formula	system	functional	result
Ga1 N1	arsenic–arsenic defect pair (As_N–As_N), charge +1, spin 1/2, about Cs symmetry, nucleus: Ga with 2 N at 1.87 Å and 2 As at 2.29 Å, 2.29 Å from the atom with the most spin	HSE06 hybrid DFT	⁶⁹Ga nuclear quadrupole coupling eQV_zz/h -41.2 MHz; asymmetry parameter η 0.88; net spin within the atom's Voronoi cell 0.061 electrons; s contribution to the site's PAW-sphere spin magnetisation -0.001 electrons; local p-channel spin population (PAW-sphere projection) 0.040 electrons; atomic d spin population ρ_d (PAW sphere) 0.013 electrons
beta-Ga2O3	beryllium–beryllium defect pair (Be_Ga–Be_Ga), charge -1, spin 1/2, on the Ga site with 4 O at a mean 1.84 Å and the Ga site with 4 O at a mean 1.84 Å, about Cs symmetry, nucleus: Ga with 6 O at 1.92 to 2.21 Å, 4.41 Å from the atom with the most spin, mean of 2 alike	HSE06 hybrid DFT	⁶⁹Ga nuclear quadrupole coupling eQV_zz/h 11.8 MHz; asymmetry parameter η 0.74; net spin within the atom's Voronoi cell 0.000 electrons